{"formula": "amorphous HfO2 surface with an OH density of 6.7 nm⁻²", "case": "ZrCl4 adsorbed on a full inhibitor layer of aniline (bound by aniline + OH* → C6H6N* + H2O; 4.2 per nm²), less one molecule per cell,, 1.19 nm² surface unit cell", "xc": "optB88-vdW//r2SCAN+rVV10", "remark": "not checked against measurements; includes a rearrangement of the surface; one patch of a glass that a learned potential made", "molecular adsorption energy (negative if bound) [eV]": -1.66}